Calculated properties

AlTi (space group R-3m) was studied in r²SCAN, where its mean atomic volume equals 16.6 Å3/atom. Within PET-OMAD-S (machine-learned potential), Ti2NbMoSi4 (space group Pmm2) (remark: without LO-TO splitting) is found to have a maximum zone-center phonon frequency (no LO-TO splitting) of 436 1/cm.